When hafnium tetrachloride (HfCl4) (P2/c, No. 13) is calculated with PBE0@PBE, the calculated band gap Eg is 6.21 eV.